CdO3V in Cmcm, no. 63
functional: GW (G0W0@r²SCAN)
computed band gap: 1.80 eV

INa2O6Sc in R-3, no. 148
functional: DD-r²SCANH
computed band gap: 5.89 eV